Simulation summary

| crystal | space group | method | result | experimental value |
|---|---|---|---|---|
| IrCoSc$_{2}$ | P4/mmm | r2SCAN | local magnetic moment on Sc -0.22 Bohr magnetons; local magnetic moment on Co 1.24 Bohr magnetons | - |
| PuRb$_{2}$CsF$_{6}$ | P2$_{1}$/c | r2SCAN+U | avg. Bader vol. (Cs) 37.3 Å³; avg. Bader vol. (Rb) 27.4 Å³; avg. Bader vol. (Pu) 19.5 Å³; avg. Bader vol. (F) 19.0 Å³ | - |
| AuScGe | P-62m | r2SCAN | σ$_{abs}$/V for a small spherical nanoparticle in water at λ = 400–700 nm 11 μm²/μm³; σ$_{abs}$/V for a small spherical nanoparticle in water at λ = 700–1350 nm 4.0 μm²/μm³ | - |
| PaRb$_{2}$Sb$_{2}$S$_{6}$ | C2/m | r2SCAN+rVV10 | formation energy -1.11 eV/atom | - |
| Ta$_{2}$CaO$_{6}$ | Pnma | HSE06 | calculated min. direct gap 5.15 eV; calculated E$_{gap}$ with SO coupling 5.12 eV; calculated SOC-corrected minimum direct gap 5.12 eV | Ta2CaO6 (phase not stated): band gap 4.0 eV |
| Pd2AgTl | P4/mmm | r2SCAN | Fermi-level DOS projected onto Pd 4d orbitals (per eV per Pd atom) 0.095; Fermi-level DOS projected onto Ag 4d orbitals (per eV per Ag atom) 0.023; Fermi-level DOS projected onto Tl 6s orbitals (per eV per Tl atom) 0.091; Fermi-level DOS projected onto Tl 6p orbitals (per eV per Tl atom) 0.21 | - |
| PtRhAc$_{4}$Br$_{2}$ | P2/m | r2SCAN+rVV10 | real part of the dielectric function at 633 nm 1.6; dielectric loss factor ε″ at 633 nm wavelength 9.1 | - |
| Ta$_{2}$Mg$_{3}$O$_{8}$ | C2/c | r2SCAN | m$_{e}$* (3° from [100]) 6.7 m₀; electron effective mass along b 8.0 m₀; electron effective mass at 3° from c* 13 m₀ | - |
| CrPdLaO$_{6}$ | P-31c | r2SCAN | compression modulus 150 GPa | - |
| AlZnMgSc | F-43m | r2SCAN | D(E$_{F}$) 0.25 per eV per atom | - |
| La2Pd4Zn5 | Fmmm | r2SCAN | bare Drude plasma energy 3.26 eV; minimum unscreened plasma energy over polarizations 2.93 eV; lowest bulk plasmon energy 10.50 eV; LSPR quality factor −ε′/ε″ (λ = 633 nm) 0.44; fraction of incident sunlight absorbed by an opaque specimen 39 %; T$_{lum}$ (film thickness 10 nm) 34 % | - |
| Co$_{2}$CuLa$_{3}$O$_{9}$ | P-3c1 | r2SCAN+U shifted to the HSE06 gap | calculated absorption onset energy minus bandgap 0.17 eV; direct absorption onset at α = 10 μm⁻¹ 1.42 eV; direct absorption coefficient at 589 nm 61 per μm; ideal PCE at 0.5 μm absorber thickness (direct transitions only) 28.1 % | - |